Computed values

Sr8Ag3Au2 (Cmmm) by r²SCAN → mean Bader charge (Sr) 1.20 e, mean Bader charge (Ag) -1.71 e, mean Bader charge (Au) -2.23 e
y-yttrium disilicate by GW (G0W0 from r2SCAN) → computed band gap 7.56 eV
LaPd$_{5}$Au$_{2}$ (#139) by r²SCAN → electrons per atom (filled shells, La 5d) 2.1, band centre from the Fermi level (filled shells, La 5d) -2.86 eV, electrons per atom (filled shells, La 4f) 0.3, band centre from the Fermi level (filled shells, La 4f) -2.14 eV, electrons per atom (filled shells, Pd 4d) 9.4, band centre from the Fermi level (filled shells, Pd 4d) -2.33 eV
Rb$_{3}$V$_{2}$Cl$_{2}$F$_{5}$ (#139) by r2SCAN+U → electron effective mass 2.30 m_e